NbSbO4 in P-1
functional: G0W0 with the Bethe-Salpeter equation (from r2SCAN)
computed optical gap by G0W0 and the Bethe-Salpeter equation: 3.63 eV
energy of the lowest direct exciton by G0W0 and the Bethe-Salpeter equation: 3.67 eV
computed binding energy of the exciton that the optical gap counts: 0.37 eV
experiment: NbSbO4 (Pna21): band gap 3.1 eV (powder)

B-type Sm2O3
functional: G0W0 with the Bethe-Salpeter equation (from r2SCAN)
remark: estimated for the indirect exciton, with the direct one at 5.39 eV; 4f levels left out
computed optical gap by G0W0 and the Bethe-Salpeter equation: 5.25 eV
experiment: Sm2O3 (B-form, C2/m): optical gap 5.04 eV (film, 298 K, UV absorption edge)